bare Ru(0001) versus chlorinated monoclinic HfO2(-111), with 2.3 terminal Cl and 6.9 bridging Cl per nm², initial uptake of RuO4 with no inhibitor, precursor at 10 Pa by transition-state theory on optB88-vdW//r2SCAN+rVV10 (no better than guessing on published processes) (remark: r2SCAN+rVV10 missed its lab check on sticking probabilities; first steps on ideal surfaces, not a film's selectivity; the limits are for a further step that takes 1 s or no time; this approach missed its lab check on selectivity; uptake on Ru(0001) may be too high) -> lower limit of log10 of the uptake rate on Ru(0001) over that on chlorinated HfO2 (150 °C) 13.9, lower limit of log10 of the uptake rate on Ru(0001) over that on chlorinated HfO2 (250 °C) 12.0, lower limit of log10 of the uptake rate on Ru(0001) over that on chlorinated HfO2 (350 °C) 10.7, upper limit of log10 of the uptake rate on Ru(0001) over that on chlorinated HfO2 (150 °C) 23.3, upper limit of log10 of the uptake rate on Ru(0001) over that on chlorinated HfO2 (250 °C) 21.9, upper limit of log10 of the uptake rate on Ru(0001) over that on chlorinated HfO2 (350 °C) 21.0